crystal; space group; functional; remark; calculated DD-RSH-CAM direct–fundamental gap difference E_g,dir − E_g [eV]
rhombohedral Al1 In1 O6 Zn3; R3m; DD-RSH-CAM with spin-orbit coupling; -; 0.00
SrZrO3; Cmcm; DD-RSH-CAM with spin-orbit coupling; -; 0.00
cubic strontium nitrate (Sr(NO3)2); Pa-3; DD-RSH-CAM with spin-orbit coupling; -; 0.00
rhombohedral Al1 Cd1 Sb1 Se1; R3m; DD-RSH-CAM with spin-orbit coupling; -; 0.00
monoclinic yttrium metaphosphate (YP3O9); Cc; DD-RSH-CAM with spin-orbit coupling; -; 0.05
RbMgBO3; P213; DD-RSH-CAM with spin-orbit coupling; -; 0.15
orthorhombic Bi1 S3 Sm1; Pnma; DD-RSH-CAM; 4f levels left out; 0.00
orthorhombic Ba1 Ca1 Ga4 O8; Imm2; DD-RSH-CAM with spin-orbit coupling; -; 0.00
MgZn4Se5; P3m1; DD-RSH-CAM with spin-orbit coupling; -; 0.00
chalcopyrite copper aluminum diselenide; -; DD-RSH-CAM with spin-orbit coupling; -; 0.00
trigonal Al2 Mg2 S1 Se4; P-3m1; DD-RSH-CAM with spin-orbit coupling; -; 0.00
orthorhombic silver metasilicate (Ag2SiO3); P212121; DD-RSH-CAM with spin-orbit coupling; -; 0.00
Y3AlO6; Cmc21; DD-RSH-CAM with spin-orbit coupling; -; 0.13
monoclinic Al4 As4 Cd1 S1; Cm; DD-RSH-CAM with spin-orbit coupling; -; 0.25
monoclinic Ge1 In1 Na1 Se4; P21/c; DD-RSH-CAM with spin-orbit coupling; -; 0.00
tetragonal Be1 C1 N2; I-4m2; DD-RSH-CAM; -; 0.42
alpha-sodium thioantimonate; -; DD-RSH-CAM with spin-orbit coupling; -; 0.00
epsilon-indium(III) sulfide; -; DD-RSH-CAM with spin-orbit coupling; -; 0.21
monoclinic Halon 1301 (CBrF3); P21/c; DD-RSH-CAM with spin-orbit coupling; -; 0.02
orthorhombic Cd2 Mg1 S3; Cmc21; DD-RSH-CAM with spin-orbit coupling; -; 0.00
monoclinic Ge1 Na3 Te3; C2/c; DD-RSH-CAM with spin-orbit coupling; -; 0.08
InF3; Cmcm; DD-RSH-CAM with spin-orbit coupling; -; 0.00
orthorhombic Cd2 Se3 Zn1; Imm2; DD-RSH-CAM with spin-orbit coupling; -; 0.00
CaSnO3; R-3; DD-RSH-CAM with spin-orbit coupling; -; 0.24